1. 4H-SiC, silicon–vacancy complex (Si_C–V_C), most favourable atomic arrangement for each defect charge: HSE (remark: not checked against measurements) lowest principal value of the elastic dipole (positive if it expands the crystal) (charge +1, Fermi level at the valence band top) 8.1 eV, middle principal value of the elastic dipole (positive if it expands the crystal) (charge +1, Fermi level at the valence band top) 19.0 eV, highest principal value of the elastic dipole (positive if it expands the crystal) (charge +1, Fermi level at the valence band top) 29.2 eV
2. ceria (CeO2), substitutional lithium impurity at the cerium site: HSE distance from the Li atom to its nearest neighbour, O (charge -3) 2.43 Å, displacement of the Li atom from the lattice site (charge -3) 0.05 Å